Q: What does r²SCAN shifted to the HSE06 gap give for KRbCl2F2 [No. 107]?
A: The refractive index at 589 nm (across c) is 1.46 and the refractive index at 589 nm (along c) is 2.08.

Task: estimate the r²SCAN shifted to the HSE06 gap result for Sm2CN3Cl [No. 65].
Answer: refractive index at 589 nm (along a) 2.24, refractive index at 589 nm (along b) 2.32 and refractive index at 589 nm (along c) 2.19

Task: estimate the r²SCAN+rVV10 shifted to the HSE06 gap result for SnPaBr6 [No. 12].
Answer: refractive index at 589 nm (along b) 1.93, refractive index at 589 nm (at 7° from c) 2.04 and refractive index at 589 nm (nearly perpendicular to the bc plane) 2.05

Q: What does r²SCAN+rVV10 shifted to the HSE06 gap give for AlBiS3 [No. 40]?
A: The refractive index at 589 nm (along a) is 2.88, the refractive index at 589 nm (along b) is 2.81 and the refractive index at 589 nm (along c) is 2.86.

Task: estimate the r²SCAN shifted to the HSE06 gap result for KBePO4 [Pna21].
Answer: refractive index at 589 nm (along a) 1.57, refractive index at 589 nm (along b) 1.56 and refractive index at 589 nm (along c) 1.56

Task: estimate the r²SCAN shifted to the HSE06 gap result for YbSiF7 [No. 4].
Answer: refractive index at 589 nm (at 32° from a) 1.39, refractive index at 589 nm (along b) 1.40 and refractive index at 589 nm (at 44° from c) 1.41

Q: What does r²SCAN+rVV10 shifted to the HSE06 gap give for GeAs4Se7 [No. 164]?
A: The refractive index at 589 nm (across c) is 5.50 and the refractive index at 589 nm (along c) is 7.80.

Q: What does r²SCAN shifted to the HSE06 gap give for CuSrSeF [No. 129]?
A: The refractive index at 589 nm (across c) is 2.51 and the refractive index at 589 nm (along c) is 2.31.

Q: What does r²SCAN shifted to the HSE06 gap give for PtBiSbO6 [No. 163]?
A: The refractive index at 589 nm (across c) is 2.47 and the refractive index at 589 nm (along c) is 2.39.

Q: What does r²SCAN shifted to the HSE06 gap give for Bi2Mo3O12 (dibismuth trimolybdenum dodecaoxide) [No. 15]?
A: The refractive index at 589 nm (along b) is 2.29, the refractive index at 589 nm (at 27° from a) is 2.39 and the refractive index at 589 nm (at 46° from c) is 2.45.

Q: What does r²SCAN+rVV10 shifted to the HSE06 gap give for Hg5At2 [C2/m]?
A: The refractive index at 589 nm (nearly perpendicular to the ab plane) is 3.68, the refractive index at 589 nm (at 6° from a) is 5.07 and the refractive index at 589 nm (along b) is 4.38.

Q: What does r²SCAN shifted to the HSE06 gap give for TiBaPoO6 [No. 163]?
A: The refractive index at 589 nm (across c) is 2.24 and the refractive index at 589 nm (along c) is 2.01.

Q: What does r²SCAN shifted to the HSE06 gap give for CuGa2O4 (copper(II) gallate) [No. 141]?
A: The refractive index at 589 nm (across c) is 2.10 and the refractive index at 589 nm (along c) is 2.07.

Q: What does r²SCAN+U shifted to the HSE06 gap give for PaCo2Rb3O6 [No. 12]?
A: The refractive index at 589 nm (perpendicular to the ab plane) is 1.90, the refractive index at 589 nm (along b) is 1.99 and the refractive index at 589 nm (along a) is 1.99.

Task: estimate the r²SCAN shifted to the HSE06 gap result for La2OSe2 [No. 72].
Answer: refractive index at 589 nm (along a) 2.64, refractive index at 589 nm (along b) 2.77 and refractive index at 589 nm (along c) 2.68

Task: estimate the r²SCAN+rVV10 shifted to the HSE06 gap result for Nd(HSeO3)(SeO3)·2H2O [No. 19].
Answer: refractive index at 589 nm (along a) 1.77, refractive index at 589 nm (along b) 1.75 and refractive index at 589 nm (along c) 1.72

Q: What does r²SCAN+rVV10 shifted to the HSE06 gap give for RbLaMgSe3 [Cmcm]?
A: The refractive index at 589 nm (along a) is 2.36, the refractive index at 589 nm (along b) is 2.21 and the refractive index at 589 nm (along c) is 2.32.

Task: estimate the r²SCAN+U+rVV10 shifted to the HSE06 gap result for VF4 (vanadium tetrafluoride) [No. 58].
Answer: refractive index at 589 nm (along a) 1.63, refractive index at 589 nm (along b) 1.74 and refractive index at 589 nm (along c) 1.55

Q: What does r²SCAN+U shifted to the HSE06 gap give for GaFeF6 [No. 148]?
A: The refractive index at 589 nm (across c) is 1.53 and the refractive index at 589 nm (along c) is 1.54.

Q: What does r²SCAN shifted to the HSE06 gap give for Sm3AgSiS7 [P63]?
A: The refractive index at 589 nm (across c) is 2.74 and the refractive index at 589 nm (along c) is 2.69.

Q: What does r²SCAN+U shifted to the HSE06 gap give for FeMoO4 [P2/c]?
A: The refractive index at 589 nm (along b) is 2.44, the refractive index at 589 nm (at 17° from c) is 2.75 and the refractive index at 589 nm (at 17° from a) is 3.03.

Q: What does r²SCAN+rVV10 shifted to the HSE06 gap give for Pb2SrP2 [No. 166]?
A: The refractive index at 589 nm (across c) is 4.40 and the refractive index at 589 nm (along c) is 3.60.

Task: estimate the r²SCAN shifted to the HSE06 gap+SOC result for Y2Te3 (yttrium sesquitelluride) [No. 12].
Answer: refractive index at 589 nm (at 4° from c) 3.74, refractive index at 589 nm (along b) 3.81 and refractive index at 589 nm (nearly perpendicular to the bc plane) 3.82

Q: What does r²SCAN+U shifted to the HSE06 gap give for Co4Sr3RaO12 [No. 1]?
A: The refractive index at 589 nm (at 21° from c) is 2.37, the refractive index at 589 nm (at 17° from b) is 2.38 and the refractive index at 589 nm (at 10° from a) is 2.75.